When triclinic Ca₃NiTi₈F₄₀ (space group #1) is calculated with DFT (PBEsol), the D_calc is 2.74 g/cm3 and the signed distance to the hull of all other phases (positive above) is 32 meV/atom. We ran revTPSS on Ni9GaB8 (space group Cmcm) and found that its D_calc is 7.53 g/cm3 and its density of states at the Fermi level is 0.47 per eV per atom. When orthorhombic LiHgAsO₄ (space group #62) is calculated with DFT (r2SCAN), the D_calc is 6.31 g/cm3, the signed distance to the hull of all other phases (positive above) is 38 meV/atom and the energy of cohesion is 3.67 eV atom⁻¹. We ran r2SCAN0 on triclinic CrZr₁₅O₃₂ (space group #1) and found that its D_calc is 6.10 g/cm3 and its signed distance to the hull of all other phases (positive above) is 50 meV/atom. When tetragonal In₄GeSb₄ (space group #87) is calculated with r2SCAN+rVV10, the D_calc is 6.03 g/cm3, the signed distance to the hull of all other phases (positive above) is 326 meV/atom, the energy of cohesion is 2.72 eV atom⁻¹ and the density of states at the Fermi level is 0.49 per eV per atom. When orthorhombic Pr₂PtO₄ (space group #64) is calculated with DFT (r2SCAN), the D_calc is 8.59 g/cm3 and the signed distance to the hull of all other phases (positive above) is 9 meV/atom. We ran DFT (r2SCAN) on monoclinic RbC₄O₃N₂H₄Br (space group #14) and found that its D_calc is 2.40 g/cm3, its signed distance to the hull of all other phases (positive above) is 81 meV/atom and its energy of cohesion is 4.77 eV atom⁻¹.